Simulation summary

- ordered AlP₀.₅As₀.₅ (R3m), Sn substituting for Al (next to 1 As and 3 P), 1 in 14: PBE (remark: doubtful: it includes the strain energy of another functional's geometry) energy of substitution 1.95 eV
- GeSi₅ (Imm2), neutral Si interstitial, 30-atom cell, Si-rich: PBE (remark: doubtful: it includes the strain energy of another functional's geometry) defect formation enthalpy ΔH_f 4.00 eV
- metallic silver(001) surface, 4.1 Å film: r2SCAN E_vac − E_F 4.39 eV; vs measured: work function 4.64 eV (fcc, single crystal, (001) face)
- IrRh₂(112̄0) surface (P3̄m1), 6.8 Å film: PBE E_vac − E_F 4.60 eV
- SnGe₂Te₃(010) surface (Cm), 6.5 Å film: LDA E_vac − E_CBM 4.54 eV
- α-PbO2-type tin(IV) oxide(100) surface (Pbcn), 9.6 Å film: PBE+rVV10L E_vac − E_CBM 6.94 eV; vs measured: SnO2 (P42/mnm): electron affinity 4.8 eV
- hexagonal rhenium diboride (P6₃/mmc), P substituting for B, 25% P: PBEsol density of states within about 0.4 eV of the Fermi energy 0.320 states/eV per atom
- CdAl₂S₂O₂ (Imma): r2SCAN electron band mass 0.31 mₑ